Computed values

tetragonal AuIn₃ (P4₂/n) by r2SCAN meta-GGA → ΔHf -0.15 eV per atom